Simulation summary

## β-Ga2O3 [C2/m], substitutional As on the O site, q = 0, S = 1/2, 3-fold coordinated O site with a mean Ga–O distance of 1.91 Å, approximate Cs symmetry
PBEsol on HSE06 geometries results
remark: this charge is never the stable one
total spin population on the As atoms: 0.54 electrons
total spin population on the Ga atoms: 0.11 electrons
total spin population on the O atoms: 0.35 electrons

## diamond cubic Si [Fd-3m], As interstitial defect, charge state 0, total spin 1/2, point group approx. Cs
PBEsol on HSE06 geometries results
total spin population on the As atoms: 0.29 electrons
total spin population on the Si atoms: 0.71 electrons

## α-quartz O2Si, substitutional As on the Si site neighboring an O vacancy defect, defect charge 0, electron spin 1/2, point symmetry ~C1
DFT-HSE06 results
total spin population on the As atoms: 0.17 electrons
total spin population on the O atoms: 0.29 electrons
total spin population on the Si atoms: 0.54 electrons

## wurtzite GaN [P63mc], As on N's site next to a vacancy of Ga, charge -2, spin 1/2, about Cs symmetry
DD-PBE0 on HSE06 geometries results
total spin population on the As atoms: 0.34 electrons
total spin population on the Ga atoms: 0.16 electrons
total spin population on the N atoms: 0.50 electrons

## zinc-blende GaAs [F-43m], O on As's site, charge 0, spin 1/2, about C3v symmetry
DD-PBE0 on HSE06 geometries results
remark: this charge is never the stable one
total spin population on the As atoms: 0.34 electrons
total spin population on the Ga atoms: 0.58 electrons
total spin population on the O atoms: 0.08 electrons